First-principles data

| Compound | Symmetry | Case | Theory | Remark | Result |
|---|---|---|---|---|---|
| Hg2 Se3 Te3 Zn4 | P3m1, #156 | point defect I(Te) (site 2 of 3), 1/9 substitution | DFT-PBE | doubtful: it includes the strain energy of another functional's geometry | substitutional energy 0.49 eV |
| S1 Se7 | Cm, #8 | - | PBE+D3(BJ) | - | electronic density of states near the Fermi level (within about 0.4 eV) 0.464 states/eV per atom; enthalpy of mixing ΔH_mix with respect to pure Pbam selenium and Pbam sulfur 14.63 meV atom⁻¹ |
| In4AsN3 | P-43m | Sn substituting for N, 1 in 12 | DFT (LDA) | doubtful | total magnetic moment per cell 0.003 μ_B; largest atomic spin magnetic moment 0.000 μ_B |
| Cu2Sb-type Fe₂As | - | (100) surface, 9.2 Å thin film | DFT-PBE | - | magnetic moment 1.43 μ_B/atom |
| Fe2PtNi | Pmmm | (110) surface, 8.5 Å film | DFT-PBEsol | - | surface energy 2.22 J/m^2 |
| Al1 B2 N2 P1 | Imm2, #44 | (100) surface, 5.3 Å thin film | DFT (r2SCAN) | - | E_vac − E_CBM 3.90 eV |
| Au1 Ge1 La1 | P6₃mc, #186 | point defect Al(Ge), doped with 25% aluminum | DFT (r2SCAN) | - | lattice parameter a 4.479 Å; lattice parameter c 8.333 Å; avg. dopant–NN distance (3 neighbors) 2.593 Å; relative change in volume per atom 1.186 % |
| As1 N1 | - | freestanding sheet | DFT-PBEsol | - | VBM depth below vacuum 5.15 eV |
| cubic CoSe₂ | - | - | DFT-PBEsol | - | electronic density of states near the Fermi level (within about 0.4 eV) 0.668 states/eV per atom; spin polarization P close to the Fermi level 5.73 %; largest atomic spin magnetic moment 0.498 μ_B |
| FeB-type LaSi | - | (010) surface, 8.0 Å thin film | PET-MAD-S 1.6 (machine-learned potential) | - | surface energy 0.99 J/m^2 |
| Al4TeSe2S | P3m1 | neutral Se-on-S antisite, 32-atom cell | HSE06@PBE | - | calculated widest band gap in the vicinity of the Fermi level 1.190 eV; calculated occupied-unoccupied gap 1.190 eV |
| Hf2 N2 O1 | I4/mmm, #139 | (101) surface, 7.4 Å thin film | DFT (r2SCAN) | - | surface energy 1.19 J/m^2 |